According to HISS + one-dimensional multiphonon theory with HSE06 coupling, a substitutional Sb dopant paired with a substitutional Te dopant (Sb$_\text{Si}$–Te$_\text{Si}$) in elemental silicon (net spin 0 μB at charge +3 and 1 μB at charge +2) (remark: the pair isn't bound at some charges; depends on where the coupling is taken; such values missed their lab check badly, and real capture can be far faster) has a direct NMP hole capture cross section, 300 K, charge state +2 of 8.7e-20 cm².
According to r2SCAN, an O atom (bonded to 2 In and 1 Ga; 3.47 Å from the defect) at interstitial H (charge +1; as a hydroxyl; nearest metals Ga at 2.4 Å, Zn at 2.7 Å, In at 2.7 Å, Ga at 2.8 Å and In at 3.2 Å) in amorphous multicomponent oxide with In, Ga and Zn cations in a mole ratio of 3:2:1 (remark: not checked against measurements; a learned potential made the glass; without the cell's charged background, about 0.2 eV higher per unit of positive charge; with the core hole its sign may differ) has an initial-state O 1s core-level binding energy shift relative to the O average in the defect-free film of -0.15 eV and an initial-state O 1s core-level binding energy shift relative to the same atom in the defect-free structure of 0.11 eV.
At the HSE06 level, a Ga antisite on the As site paired with Zn replacing Ga (Ga$_\text{As}$–Zn$_\text{Ga}$) in gallium monoarsenide (in its lowest form at each charge) shows a change in defect formation energy at -1.5% volumetric strain under hydrostatic deformation, charge state 0 of 56 meV, a change in defect formation energy at +1.5% volumetric strain under hydrostatic deformation, charge state 0 of -60 meV, a formation energy relative to the unstrained crystal at -2% biaxial strain in the (001) plane, most stable orientation, defect charge 0 of -19 meV, a formation energy relative to the unstrained crystal at +2% biaxial strain in the (001) plane, most stable orientation, defect charge 0 of -155 meV, an E$_{form}$(ε = -1%) − E$_{form}$(ε = 0), uniaxial σ ∥ [110], q = 0, lowest-energy orientation of -18 meV and an E$_{form}$(ε = +1%) − E$_{form}$(ε = 0), uniaxial σ ∥ [110], q = 0, lowest-energy orientation of -73 meV.
According to LAK with a full core hole on r²SCAN geometries, an O atom (of a hydroxyl; neighbours In at 2.09 Å (which has 5 O), In at 2.14 Å (6 O), In at 2.55 Å (6 O); H at 0.992 Å; 0.99 Å from the defect) at interstitial H (charge +1; as a hydroxyl; nearest metals In at 2.5 Å, In at 2.5 Å, In at 2.8 Å, In at 3.0 Å and In at 3.1 Å) in amorphous In-Ga oxide (In:Ga = 2:1) (1 eV broadening, energy scale calibrated to ZnO's measured peak) (remark: not checked against measurements; a learned potential made the glass) has a X-ray absorption cross-section σ at O K-edge peak 1 of 3 of 0.75 Mb, a cross section at the 2nd of 3 maxima in the O K-edge NEXAFS of 1.35 Mb and an O K-edge XANES peak cross-section (peak 3 of 3) of 1.07 Mb.